Computed values

amorphous InGaZnO4 of low density (5.24 g/cm³), O atom (neighbours Ga at 1.84 Å (which has 4 O), Zn at 1.94 Å (4 O), In at 2.08 Å (5 O); 3.29 Å from the defect) at an O vacancy (charge 0; the missing O was bonded to 1 In, 1 Ga and 1 Zn; nearest metals Zn at 1.6 Å, Ga at 1.8 Å, In at 2.5 Å, Zn at 2.6 Å and In at 3.1 Å) by LAK on r2SCAN geometries (remark: such values missed their lab check; a learned potential made the glass) => C_Q (e²qQ/h) of ¹⁷O 3.98 MHz, electric-field-gradient (EFG) asymmetry η 0.32